With r2SCAN meta-GGA, we obtain for orthorhombic Sr2PdPtZn (space group Imm2) a Sr 4d partial density of states at the Fermi level per eV per Sr atom of 0.47, a Pd 4d partial density of states at the Fermi level per eV per Pd atom of 0.13, a Pt 5d partial density of states at the Fermi level per eV per Pt atom of 0.16 and a Zn 3d partial density of states at the Fermi level per eV per Zn atom of 0.009.